Calculated properties

[PET-MAD-S 1.6+D3(BJ) (machine-learned potential)] BaSrH3NSe6 [P-62c, hexagonal] (remark: doubtful: the cell and its end members may not have kept one structure): mixing enthalpy with respect to P-62m Ba2H3NSe6 and P-62m Sr2H3NSe6 = 6.031 meV atom⁻¹